Compound & Space group & Case & Theory & N–B distance to the 4 nearest B neighbors [Å] & Stretching force constant between nitrogen and each of its 4 nearest boron atoms [eV/Å²] \\
\hline
BN & F-43m & - & HSE & 1.56 & 10.5 \\
cubic BAs & - & point defect $\mathrm{N_{As}}$, neutral & HSE & 1.72 & 2.6 \\